Calculated properties

Compound & Symmetry & Method & Remark & Pugh ratio (K/G) & Compressional wave velocity [km s⁻¹] & Speed of sound (transverse waves) [km s⁻¹] & Average sound velocity [km s⁻¹] & Debye temperature [K] & Minimum lattice thermal conductivity κ_min [W m⁻¹ K⁻¹] \\
\hline
monoclinic BiSc6Te5 & #12 & r²SCAN+rVV10 & metallic, and in good metals electrons carry most of the heat & 2.00 & 4.35 & 2.38 & 2.65 & 269 & 0.59 \\